r2SCAN+D3(BJ)-ATM predicts that Ta₂SiP (space group No. 99) has a basal-plane ρλ of 10.46 10⁻¹⁶ Ω m² and a ρλ product along [001] of 29.98 10⁻¹⁶ Ω m².
PET-MAD-S 1.6 (machine-learned potential) gives FrBr2 (space group C2/m) a volume per atom of 43.6 Å3/atom.